Calculated properties

When a surface Mo atom (bonded to O and 10 Mo, and to I of the adsorbate; 1.1 Å below the adsorbate-free surface's top heavy atom) beside intact adsorbed SiH2I2 on Mo(110) slab with a p(2×1) array of O adatoms in threefold-coordinated hollows (½ monolayer) (adsorption density 0.89 nm⁻²) is calculated with r2SCAN on r2SCAN+rVV10 geometries (remark: at best metastable, as a reacted form is lower), the atoms-in-molecules (AIM) charge on Mo in the ground state is 0.39 e and the net Bader charge of the core-ionized molybdenum atom, core-hole charge included is -0.04 e.